DFT results

Q: What does transition-state theory on optB88-vdW//r²SCAN+rVV10 give for the reaction O-H* + MoCp2H2 → O-MoH(C5H5)2* + H2 (MoCp2H2 = bis(cyclopentadienyl)dihydridomolybdenum) at a full inhibitor layer of bis(dimethylamino)dimethylsilane (bound by SiMe2(NMe2)2 + H* → SiC4H12N* + C2H7N; 2.1 per nm²), less one molecule per cell, on a-SiO2 (4.1 OH/nm²) (1.45 nm² cell, gas at 10 Pa) (remark: not checked against measurements; a spectator ligand has slipped on or left its metal; includes a rearrangement of the surface; one patch of a glass that a learned potential made; the reference layer relaxed to a lower form; the slab has a lower form; with estimated vibrations)?
A: The Arrhenius E_a of the reaction from the adsorbed state at 250 °C is 2.52 eV, the common logarithm of the forward reaction rate coefficient (per second, from the adsorbed state) at 250 °C is -11.6, the log10(k_rev/s⁻¹) at 250 °C is -10.0 and the log10 of the reaction probability per surface collision at 250 °C is -19.8.